First-principles data

Within r2SCAN+rVV10, Br_ad on free-standing ML 2H-WS2 is found to have a stable charge state at midgap Fermi level of 0.00 e.